Formula & Space group & Functional & Atomic volume [Å³/atom] \\
\hline
ScVAs2Cl2 & Pm & PBE+D3(BJ) & 21 \\